Simulation summary

Compound	System	Functional	Remark	Hf 4f BE shift vs. HfF4(g) (solid from EF, gas from E_vac) [eV]
monoclinic HfO2(010) between TiN(001) electrodes	Hf atom (bonded to 4 O at 1.94 to 2.08 Å and 1 F at 2.06 Å; bonded to the added F; 3.4 Å into the monoclinic HfO2(010) from the electrode's outer plane) at interstitial F (2.0 Å into the monoclinic HfO2(010) from the electrode's outer plane) in a stack	r2SCAN ΔSCF	atoms' shifts narrowly missed their lab check; one small model of the interface; the stack has a lower, rebuilt form; includes a wider rearrangement of the stack; atoms move off their sites; a final state screened by an electron from the metal, up to 1 eV under the poorly screened one; the oxide's binding energies are probably too high	-7.96
amorphous HfO2 between TaN(001) electrodes	Hf atom (bonded to 7 O at 2.01 to 2.71 Å and 1 N at 2.63 Å; 2.8 Å into the amorphous HfO2 from the electrode's outer plane) in a stack	LAK ΔSCF on r2SCAN geometries	atoms' shifts narrowly missed their lab check; one small model of the interface; a final state screened by an electron from the metal, up to 1 eV under the poorly screened one; the oxide's binding energies are probably too high	-7.56
Pt/a-HfO2/Pt junction with (111)-oriented electrodes	Hf atom (bonded to 7 O at 2.06 to 2.76 Å; 4.0 Å into the amorphous HfO2 from the electrode's outer plane) in a stack	LAK ΔSCF on r2SCAN geometries	atoms' shifts narrowly missed their lab check; one small model of the interface; the stack has a lower, rebuilt form; the oxide's binding energies are probably too high	-9.15
(010)-oriented monoclinic HfO2 between (110)-oriented molybdenum electrodes with an additional 5.6 oxygen atoms per square nanometre	Hf atom (bonded to 7 O at 2.01 to 2.24 Å; 3.2 Å into the monoclinic HfO2(010) from the electrode's outer plane) in a stack	r2SCAN ΔSCF	atoms' shifts narrowly missed their lab check; one small model of the interface; the oxide's binding energies are probably too high	-8.66